Computed values

formula & space group & system & measured & functional & remark & result \\
\hline
tetragonal O$_{4}$SiZn$_{2}$(101) surface & I$\bar{4}$2m & 4.0 Å thick & bulk O4SiZn2 (willemite, R-3): band gap 5.4 eV & SCAN & - & theoretical direct band gap 3.382 eV \\
tetragonal Ag2MnAlS4 & I-4, tetragonal & neutral vacant silver site (site 1 of 2), supercell size: 32 atoms & - & DFT-LDA & doubtful: the average over energy may be far from the value at the Fermi level itself, and can even change the other way & average DOS within approximately ±0.4 eV of the Fermi level 0.378 states/eV per atom \\
tetragonal NbPd$_{3}$Zn$_{2}$(110) surface & P4/mmm & 6.0 Å thick & - & r2SCAN+rVV10 & - & E$_{surf}$ 2.08 J m⁻² \\
tetragonal INU & P4/nmm & two-dimensional (2D) nanosheet, 1-layer slab & - & BEEF-vdW & - & maximum site-projected spin moment 2.004 Bohr magnetons \\